Simulation summary

Q: What does r²SCAN+SOC give for Sn substituting for In (site 1 of 5) in Ba2AgIn7 in C222 (1 in 21)?
A: The mean density of states in a window of roughly ±0.4 eV centred on EF is 0.342 states/eV per atom.

Task: estimate the mBEEF result for Pt₂Al₃ in P-3m1.
Answer: mean density of states in a window of roughly ±0.4 eV centred on EF 0.184 states/eV per atom

Task: estimate the EAM (force field) result for PtPdNi2 in R3m.
Answer: Hill shear modulus 51.95 GPa, VRH-averaged elastic modulus E 141.8 GPa, elastic stiffness c11 260.1 GPa, elastic stiffness c12 155.6 GPa, elastic stiffness c13 120.1 GPa and elastic stiffness c33 262.3 GPa

Task: estimate the mBJ result for BaAl₂S₂Se₂ in Cccm.
Answer: effective mass of electrons 0.64 mₑ

Task: estimate the r²SCAN+SOC result for HfTaNbN3 in P3m1.
Answer: mean density of states in a window of roughly ±0.4 eV centred on EF 0.269 states/eV per atom

Task: estimate the r2SCAN meta-GGA result for a (100)-oriented TiCoPtGa surface in I-4m2 (9.6 Å slab).
Answer: vacuum work function 4.3 eV

Q: What does HSE06 hybrid DFT give for Ti₄RuAlN₂ in P-6m2?
A: The calculated Eg is 0.0 eV.

Task: estimate the rev-vdW-DF2 result for a neutral Ga monovacancy (VGa) in CoGa₂Al₆ in P31m (relative to the pure elements, supercell of 54 atoms) (remark: doubtful: it includes the strain energy of another functional's geometry).
Answer: formation energy 1.3 eV

Task: estimate the PET-OMat-S (machine-learned potential) result for a (11-20)-oriented Al₂C surface in P-3m1 (6.2 Å slab).
Answer: surface energy γ 1.8 J m-2

Task: estimate the vdW-DF-cx result for a neutral vanadium monovacancy (v_V) in HfV₂WO₁₀ in P4 (28-atom simulation cell).
Answer: total magnetic moment per cell 1 Bohr magnetons and maximum atom-resolved spin moment 0.222 Bohr magnetons

Task: estimate the DFT (PBEsol) result for BaAu3Ge in P4/nmm.
Answer: unit cell dimension a 6.376 angstrom and c-axis lattice parameter 5.555 angstrom

Task: estimate the r2SCAN meta-GGA result for a (0001)-oriented Co₃Ni surface in P6₃/mmc (7.9 Å slab).
Answer: magnetic moment 1.5 μB per atom